Calculated properties

a-GaZnO (Ga:Zn = 5:1), Ga atom (with a share of the trapped electrons; neighbours O at 1.84, 1.89 and 1.92 Å; nearest metal Ga at 2.45 Å; 1.56 Å from the defect) at an O vacancy (charge 0; the missing O was bonded to 2 Ga and 1 Zn; nearest metals Ga at 1.6 Å, Ga at 1.6 Å, Zn at 2.3 Å, Ga at 2.9 Å and Ga at 3.2 Å) / HSE06 ΔSCF on r2SCAN geometries (remark: not checked against measurements; a learned potential made the glass) / core-level Ga 2p binding-energy shift (relative to its element's mean in the defect-free film): -0.27 eV